Calculated properties

Crystal; Symmetry; Method; Remark; Bulk modulus [GPa]
Sr3Cu4Al2; C2/m; PET-OMat-S (machine-learned potential); -; 41
HgHfTiAg; Cmm2; MACE-MPA-0 (machine-learned potential); -; 90
Ta4Mn5NbNi2; C2/m; DFT-PBEsol; -; 255
ScHfPt4Si2; Amm2; PET-OMAD-S (machine-learned potential); -; 195
Sn2Si2CGe3; Cmm2; DFT-r2SCAN; -; 81
LaPdGa; P-6m2; WC; -; 81
Nb8Al; Fmmm; PET-MAD-S 1.6 (machine-learned potential); -; 131
BeZnS2; Cm; PET-OMat-S (machine-learned potential); -; 78
Au6AgIn3; P21/m; DFT-PBEsol; -; 80
ZnSiSb2; I-42d; DFT-PBEsol; -; 57
Ti2Au3; P4/nmm; DFT-PBEsol; -; 171
Ca3MgS4; Cmmm; DFT-PBEsol; -; 65
NaAg3ZrS4; P-43m; DFT-HSE06; -; 31
Mn4AlC2As; P-6m2; DFT-r2SCAN; doubtful; 121
Ni2Pt2AlSi7; Fmm2; MACE-MPA-0 (machine-learned potential); -; 147
Ti7PtAg4; C2/m; PET-OMat-S (machine-learned potential); -; 109